According to SCAN+rVV10, InLu₃S₆ (No. 146) has a mean atomic volume of 23 Å3/atom.

According to r2SCAN, SnGeSSe (R3m) (+4.5% biaxial strain in the (0001) plane) has a mean atomic volume of 25 Å3/atom.

According to r2SCAN+D3(BJ), In₃S₂Te (No. 12) has a mean atomic volume of 30 Å3/atom.

At the r2SCAN+SOC level, Ga₄LaSc (No. 191) shows a mean atomic volume of 20 Å3/atom.

According to optB88-vdW, PdPt2TeS4Se (P1) has a mean atomic volume of 20 Å3/atom.

According to MACE-MPA-0 (machine-learned potential), CuAu-ordered Ga₀.₅Al₀.₅N has a mean atomic volume of 11 Å3/atom.

At the rSCAN level, SrAg2Se2 (P-3m1) shows a mean atomic volume of 25 Å3/atom.

According to SevenNet-0+D3(BJ) (machine-learned potential), Bi₃Br₄S₄Sb (No. 1) (+2.4% isotropic strain within the (100) plane) has a mean atomic volume of 27 Å3/atom.

At the PET-OMat-S (machine-learned potential) level, AlCNb₃ (No. 221) shows a mean atomic volume of 16 Å3/atom.

At the LDA level, CuInNiTi (No. 216) shows a mean atomic volume of 14 Å3/atom.

At the LDA level, Na2HfCl2Br4 (C2/m) shows a mean atomic volume of 26 Å3/atom.

At the r2SCAN level, Nb₁₁Os (No. 71) (under 12 GPa pressure) shows a mean atomic volume of 17 Å3/atom.